Simulation summary

| Formula | Method | Remark | Gibbs free energy change on adsorption (harmonic) at 200 °C and 10 Pa [eV] | Gibbs free energy change on adsorption (harmonic) at 300 °C and 10 Pa [eV] | Gibbs free energy change on adsorption (harmonic) at 400 °C and 10 Pa [eV] |
|---|---|---|---|---|---|
| SiCl(CH3)3 adsorbed on Ru(0001) | rev-vdW-DF2 | this method missed its lab check on binding energies | 0.48 | 0.71 | 0.94 |